Computed values

- Al3Cu2 [P-3m1], C at a vacancy of Cu near Cu on Al's site, replacing one 1a Al atom: r2SCAN + defect scattering theory (remark: not checked against measurements; may depend on the cell's size) isotropic average of the dilute-limit defect resistivity per at.% 37.0 μΩ cm per at.%, residual resistivity increase per at.% of defects along [100], dilute limit 32.4 μΩ cm per at.%, specific residual resistivity along the c axis (dilute limit) 46.2 μΩ cm per at.%
- dinickel silicide [Pnma], P on Si's site near Si on Ni's site, replacing one 4c Ni atom whose nearest neighbor is Si at 2.29 Å: PBEsol + defect scattering theory (remark: not checked against measurements; another form has nearly the same energy) isotropic average of the dilute-limit defect resistivity per at.% 25.5 μΩ cm per at.%
- palladium monosilicide [Pnma], one added atom of chlorine, Si-site kick-out, with the displaced Si kept in the cell: RPBE + defect scattering theory (remark: not checked against measurements; less reliable, as a host atom has left its site) isotropic average of the dilute-limit defect resistivity per at.% 52.4 μΩ cm per at.%
- HfSi [Pnma], interstitial C next to a vacancy of Hf: LAK + defect scattering theory (remark: not checked against measurements; only the initial slope, as a whole at.% may add far less; spin-orbit coupling would change it; another form may be the real one) isotropic average of the dilute-limit defect resistivity per at.% 140 μΩ cm per at.%